First-principles data

r²SCAN on r²SCAN+rVV10 geometries run on a-InGaZnO4 (6.9 OH/nm²), surface Ga atom (bonded to 3 O, and to N of the adsorbate; 1.0 Å below the adsorbate-free surface's top heavy atom) beside reacted Zr(NEtMe)4 (turned into C12H33N4Zr (with H from the slab, on Ga and O)), θ = 0.43 nm⁻² (remark: one small patch, and a learned potential made the glass; the surface is metastable, as it has a lower form; other products may be lower) finished: Q_Bader of Ga (ground state) = 1.83 e, QTAIM charge of Ga in the presence of the core hole, including the hole's charge = 2.20 e